Calculated properties

With DFT-r2SCAN, we obtain for TaPt (P4/nmm, tetragonal) a ΔE_f of -0.68 eV atom⁻¹. Calculations on Pd4Mg3Al (Im-3m, cubic) with DFT-PBEsol yield a ΔE_f of -0.76 eV atom⁻¹.